With r²SCAN, we obtain for the (11-20) facet of Pd₃Co (space group R-3m) (8.1 Å film) a N(E) within ~0.2 eV of EF of 0.944 states/eV per atom, a near-EF spin polarization of -59.12 % and a largest local spin magnetic moment μ_spin of 2.246 μ_B.
Calculations on an yttrium dopant on an indium site in blue gold (In₂Au) (1 in 16) with PBEsol (remark: doubtful) yield a substitution energy of -0.97 eV.